1. one Li adatom on free-standing monolayer 1H-MoS₂ with a 21.8° pentagon/heptagon tilt grain boundary (Mo-Mo bonded), at the first-order saddle point of the penetration path: r²SCAN+rVV10 structural deformation energy of the sheet 0.51 eV
2. one Ru atom on a free-standing h-BN sheet, one layer thick, with a 21.8° grain boundary built from 5-7 dislocation cores with N-N bonds, at the first-order saddle point of the penetration path: r²SCAN+rVV10 (remark: the highest hop lies on one face, not in the crossing) structural deformation energy of the sheet 1.76 eV
3. single Ag atom on defective monolayer h-BN (free-standing, 4-atom vacancy: one N and its three first neighbours), at the first-order saddle point of the penetration path: r²SCAN+rVV10 structural deformation energy of the sheet 0.84 eV
4. one In atom on free-standing monolayer GaS with one S vacancy in the upper face, at the transition state for passing through: r²SCAN+rVV10 structural deformation energy of the sheet 4.92 eV